Crystal; Space group; Theory; Bulk modulus [GPa]
Sc2TaRu3Si3; Amm2; PET-MAD-S 1.6 (machine-learned potential); 172
Pd2Ag3; R-3m; EAM (force field); 128
Sc3Cu2Al; P4/mmm; PET-OMat-S (machine-learned potential); 83
CaAuZn3; I4mm; PET-OMAD-S (machine-learned potential); 68
NbSiC2; P63mc; SevenNet-l3i5 (machine-learned potential); 179
ordered Ga0.5Al0.5P0.75Sb0.25; R3m; PET-OMat-S (machine-learned potential); 65
ZrNbMoPd; F-43m; PBEsol; 191
BeCdGe2As4; I-4; r²SCAN; 69
LaMnAsO6; P312; PET-OMat-S (machine-learned potential); 145
HfCd; P4/nmm; PBEsol; 95
BeMg2ZnSeTe3; Amm2; PBEsol; 47
Ti3Ga2; R-3m; PBEsol; 127